Calculated properties

Task: estimate the r2SCAN+rVV10 with HSE06 band edges result for a Cu-on-Y antisite defect (Cu_Y) in orthorhombic BaCuTe₃Y (Cmcm) (growth conditions most conducive to defect formation) (remark: further charges may be stable).
Answer: defect formation enthalpy with the Fermi energy at midgap 0.83 eV

Q: What does HSE give for the (010) surface of BaSb2Xe5F22 (Fmmm) (ending in F over 4 F, from the bulk band edges)?
A: The E_vac − E_CBM is 5.9 eV.

Task: estimate the r2SCAN+rVV10 with HSE06 band edges result for Nd substituting for Ca (Nd_Ca) in orthorhombic As₂Ca₂Mg (Cmc2₁) (on the 4a site, fractional coordinates 0, 0.2, 0.34).
Answer: unpaired electron count excluding 4f shells at charge +1 0.00 and unpaired electron count excluding 4f shells at charge 0 1

Task: estimate the r2SCAN with HSE06 band edges result for N on O's site in CaMg(AsO4)F (C2/c) (site 8f at 0.11 0.22 0.62, in the growth that favours it most).
Answer: defect formation enthalpy with the Fermi energy at midgap 3.35 eV